Computed values

Within r²SCAN+rVV10, Be on Pb's site in rock-salt PbSe (Fm-3m) is found to have a nearest-neighbour Be–Se distance, charge state 0 of 2.17 Å and a Be displacement from the ideal lattice site, charge state 0 of 1.26 Å.